Computed values

* tetragonal Hf0.5Zr0.5O2 (P42/nmc), clamped to the polar phase's (011) plane at +1% biaxial strain, in its own lowest orientation, one quasi-random Hf16Zr16O64 cell: DFT (PBEsol) (remark: the same calculation in r2SCAN+rVV10 missed its lab check; linear only in small fields; functionals disagree widely) one third of the trace of the static dielectric tensor at fixed strain 85.1, static κ normal to the film at fixed strain, in-plane fourfold axis 66.2, smallest eigenvalue of the static εr tensor at zero strain change 18.6, middle principal static relative permittivity at fixed strain 66.2, largest principal static relative permittivity ε^S 170.3
* oxygen vacancy in amorphous In–Ga–O (In:Ga = 2:1), 180-atom sample no. 6, Fermi level at the conduction band minimum, against ½O2: DD-PBE0 (remark: a learned potential made the glass; not checked against measurements; corrected for the glass's own relaxation) combined formation (lowest) and long-range migration energy, E_f + Eb, in the +2 charge state 3.74 eV
* (30-31)[1-210] symmetric tilt grain boundary in AlB2-type TiB2: r2SCAN + Landauer transport (remark: this method missed its lab check on pure metals' clean boundaries) resistance-area product 4.05 fΩ m², R̄ 58.3 %, ballistic Landauer conductance per unit area 0.1442 ×10¹⁵ S/m²
* *C2H5 → *CH3CH + *H over Ru(10-15): optB88-vdW//rev-vdW-DF2 (remark: the same calculation in rev-vdW-DF2 missed its lab check) ETS − EIS, with the adsorbed reactant as initial state 0.43 eV
* hydroxylated monoclinic HfO2 (-111) facet with 2.3 terminal OH and 2.3 μ-OH groups per nm², C atom (in C6H18HfN3; bonded to 3 H and N; one of 6 alike) of the adsorbed product of the step O-H* + HfCp(NMe2)3 → O-Hf(NMe2)3* + CpH, coverage 0.76 per nm²: HSE06 ΔSCF on r2SCAN+rVV10 geometries (remark: its lab check passed, but had no case like this; the product may have lower forms) BE(C 1s) relative to E_vac of the surface prior to adsorption (single-line experimental calibration) 290.77 eV
* 2H-MoSe2, interstitial Si: HSE06 hybrid DFT (remark: a lower state may be missing; this method missed its lab check) E(+2/0) - E_VBM 0.34 eV, E_CBM - E(+2/0) 1.07 eV
* one Mo atom on free-standing monolayer 1H-MoSe2 with a vacancy of one Mo and three of its Se neighbours (cut from the upper face), at the transition state for passing through: r2SCAN+rVV10 (remark: a lower path may be missing) energy cost of deforming the sheet 1.38 eV
* PdO + Cl⁺ + 2e⁻ channel in the electron ionization of gas-phase PdOCl: PBE0-D3(BJ)//ωB97X-D3(BJ) (remark: not checked against measurements) thermochemical onset at 0 K 16.09 eV
* Cl⁻ formation from gaseous AgCl(NH3) by electron-induced ion-pair dissociation, leaving Ag(NH3)⁺: CCSD(T)//ωB97X-D3(BJ) (remark: not checked against measurements) thermochemical onset at 0 K 6.53 eV
* amorphous Ga-Zn-O with Ga:Zn = 1:5, Zn atom (bonded to 4 O; 3.76 Å from the defect) at an O vacancy (charge +2; the missing O was bonded to 4 Zn; nearest metals Zn at 1.9 Å, Zn at 2.4 Å, Zn at 2.7 Å, Zn at 2.8 Å and Ga at 3.1 Å): r2SCAN meta-GGA (remark: not checked against measurements; a learned potential made the glass; includes a lasting rearrangement of the glass; without the cell's charged background, about 0.2 eV higher per unit of positive charge; with the core hole its sign may differ) initial-state zinc 1s core-electron binding energy minus its mean value in the film without defects -0.20 eV, initial-state chemical shift of the Zn 1s XPS binding energy from the same atom's defect-free value 0.04 eV
* [NbOCl2(OH)(H2O)2] in water, distorted octahedral, singlet: B3LYP-D4/C-PCM with no outer waters highest vibrational wavenumber in the harmonic approximation 3827 1/cm
* H-terminated Ge(110) (one H per surface Ge atom), etch step (*Ge)(*GeH)2GeH + H2O(g) → (*GeH)2GeH(OH) + *GeH (H2O breaking the Ge-Ge back bond), 1.36 nm² cell: RPBE//r2SCAN+rVV10 (remark: r2SCAN+rVV10 missed its lab check on barriers; a higher saddle may lie on the way; the saddle covers only a later part of the step; the saddle covers only part of the step) Ea (reverse) 0.68 eV
* gas-phase reaction SiF2I2 → SiF2 + I2: CCSD(T)//PBE0-D3(BJ) (remark: the same calculation in ωB97M-V missed its lab check on main-group barriers) activation enthalpy ΔH‡ at 298 K, one step 341.5 kJ/mol
* wurtzite AlN with Zn on 16.7% of the cation sites and Hf on 16.7% of the cation sites, (0001) film at +2% biaxial strain, one quasi-random Al32Zn8Hf8N48 cell: DFT-LDA (remark: the same calculation in r2SCAN+rVV10 missed its lab check) high-frequency dielectric constant perpendicular to the c axis 5.50, high-frequency relative permittivity ε∞ along c 5.78
* InGaZnO4 in the amorphous phase, In atom (neighbours O at 2.08, 2.22, 2.23 and 2.36 Å; H at 1.72 Å; nearest metal Zn at 2.93 Å; 1.72 Å from the defect) at an O vacancy holding two H (charge 0; as two H on metals; the missing O was bonded to 1 In and 2 Ga; nearest metals Ga at 2.0 Å, Ga at 2.0 Å, In at 2.4 Å, Zn at 2.9 Å and Zn at 3.0 Å): r2SCAN ΔSCF (remark: not checked against measurements; a learned potential made the glass) In 3d core-level shift (CLS) from the mean In binding energy in the pristine film 0.08 eV
* 3C-SiC, Be on the Si site, charge -1, 1 unpaired electron, no free-carrier scattering, 1e20 defects/cm³: r2SCAN + T-matrix and Boltzmann transport (remark: this method missed its lab check on dopants that give free carriers; the defect's scattering is probably a little low; leaves out scattering by the defect's spin or reorientation) average phonon-defect relaxation rate 1/τ at 2 THz, force-constant change only 0.20 ns⁻¹, average phonon-defect relaxation rate 1/τ at 3 THz, force-constant change only 1.2 ns⁻¹, average phonon-defect relaxation rate 1/τ at 4 THz, force-constant change only 4.8 ns⁻¹, average phonon-defect relaxation rate 1/τ at 6 THz, force-constant change only 110 ns⁻¹, average phonon-defect relaxation rate 1/τ at 8 THz, force-constant change only 85 ns⁻¹, average phonon-defect relaxation rate 1/τ at 12 THz, force-constant change only 79 ns⁻¹